## periodic stack of TiO₂ and ZrO₂ (101) layers sharing one rutile lattice, 1 and 3 cation planes in turn, stress-free, space group Pc, the ideal rutile cell's axes, single domain at 0 K and fixed strain
r2SCAN+rVV10 with PBEsol's Born charges and ε∞ results
remark: this method missed its lab check; the cell is polar, so this may be a frozen ferroelectric's response; undoped rutile TiO2 comes out much too soft
lowest principal static k-value: 33.7
intermediate principal static dielectric constant: 41.9
largest principal zero-frequency dielectric constant: 42.9

## bare Ni(111), ordered monolayer of the amine C10H6F17N (R-NH2 → RNH2*, R = 1H,1H,2H,2H-perfluorodecyl)
rev-vdW-DF2 results
remark: not checked against measurements; a small difference, which magnifies errors
ΔE per added molecule (2.40 → 2.75 molecules/nm², ΔE < 0 favorable): -1.1 eV
ΔE per added molecule (2.75 → 3.21 molecules/nm², ΔE < 0 favorable): -1.3 eV